Calculated properties

crystal & case & functional & remark & diffusion barrier for 10 Å of travel starting at the global-minimum site [eV] \\
\hline
interstitial Ag atom in borosilicate glass with a B:Si ratio of 4:15 & charge +1, mean over cells & PBEsol on r2SCAN geometries & not checked against measurements; the glass is a bond-switching model & 0.39 \\
Ge atom dissolved interstitially in amorphous Ta$_3$N$_5$ & charge +4, mean over cells & PBEsol on r2SCAN geometries & not checked against measurements; a learned potential made the glass; a lower path may be missing & 4.15 \\
Co atom dissolved interstitially in amorphous Al$_2$SiO$_5$ & charge +2, mean over cells & r2SCAN+rVV10 on r2SCAN geometries & not checked against measurements; a learned potential made the glass & 2.38 \\
an extra Co atom in amorphous Hf2Si2O5N2 & charge +2, mean over cells & HSE06 on r2SCAN geometries & not checked against measurements; a learned potential made the glass & 2.39 \\
added Ni atom in a-Si:H (H content 10 at.%) & charge 0, mean over cells & HSE06 on r2SCAN geometries & not checked against measurements; a learned potential made the glass; a saddle is unconfirmed & 1.16 \\
extra Y atom in organosilicate glass (SiCOH) with one methyl group to each Si & charge +1, mean over cells & DD-PBE0 on r2SCAN geometries & not checked against measurements; the glass is a bond-switching model; a saddle is unconfirmed; a lower path may be missing & 4.67 \\
Co atom dissolved interstitially in amorphous Sc$_2$O$_3$ & charge +2, mean over cells & r2SCAN meta-GGA & not checked against measurements; a learned potential made the glass & 1.82 \\
Co atom dissolved interstitially in amorphous GeO$_2$ & charge 0, mean over cells & HSE06 on r2SCAN geometries & not checked against measurements; a learned potential made the glass; charge or spin leaves the guest in some cells; an electronic state is unsure & 3.26 \\
additional magnesium atom in an amorphous SiOCN matrix containing 11% hydrogen & charge 0, mean over cells & HSE06 on r2SCAN geometries & not checked against measurements; the glass is a bond-switching model; a lower path may be missing & 2.25 \\
Mn atom dissolved interstitially in amorphous Si$_3$N$_4$ & charge +1, mean over cells & HSE06 on r2SCAN geometries & not checked against measurements; a learned potential made the glass; the guest binds to a flaw of the glass in some cells; a lower path may be missing & 3.59 \\
an extra Co atom in amorphous SiOₓ with x = 1.5 & charge +1, mean over cells & HSE06 on r2SCAN geometries & not checked against measurements; the glass is a bond-switching model; an electronic state is unsure & 1.58 \\